Computed values

When the etch step (*Ge)(*Si)(*SiF)SiF + HF(g) → (*Ge)(*SiF)SiF2 + *SiH (HF breaking the Si-Si back bond; Ge in place of one of the site's Si neighbours) on (100) silicon with a 2×1 dimer reconstruction and every dimer atom singly F-terminated (1.18 nm² cell) is calculated with transition-state theory on r2SCAN+rVV10 (remark: this method missed its lab check on barriers), the log10 of the rate of crossing the barrier in s⁻¹ (from the gas at 1 Torr, per free site, 25 °C) is -15.0, the log10 of the rate of crossing the barrier in s⁻¹ (from the gas at 1 Torr, per free site, 250 °C) is -7.3, the log10 of the rate of crossing the barrier in s⁻¹ (from the gas at 1 Torr, per free site, 600 °C) is -3.1, the log10 of the rate constant of crossing the barrier in s⁻¹ (from the adsorbed state, 25 °C) is -12.4, the log10 of the rate constant of crossing the barrier in s⁻¹ (from the adsorbed state, 250 °C) is -1.9 and the log10 of the rate constant of crossing the barrier in s⁻¹ (from the adsorbed state, 600 °C) is 3.7.